First-principles data

At the RPBE level, a 2D slab of BP shows an in-plane ⟨Y2D⟩ of 132.8 N/m.
According to HSE06, SnPbSTe (Cm, monoclinic) (remark: doubtful: it includes the strain energy of another functional's geometry) has an energy relative to the ordered R3m structure of -6.087 meV per atom.